SiOCH, modeled as methylated amorphous SiO₂ with 2.8 Si-CH₃ and 1.4 OH per nm², tetrakis(dimethylamido)hafnium adsorbed on a full inhibitor layer of (dimethylamino)trimethylsilane (bound by SiMe3(NMe2) + H* → SiC3H9* + C2H7N; 0.7 per nm²), 1.45 nm² supercell by transition-state theory on optB88-vdW//r2SCAN+rVV10 (remark: not checked against measurements; one patch of a glass that a learned potential made; the slab may have a lower form; with estimated vibrations) -> Arrhenius activation energy of molecular desorption (250 °C) 1.05 eV, log10 of the rate constant of molecular desorption in s⁻¹ (150 °C) 6.6, log10 of the rate constant of molecular desorption in s⁻¹ (250 °C) 9.0, log10 of the rate constant of molecular desorption in s⁻¹ (350 °C) 10.6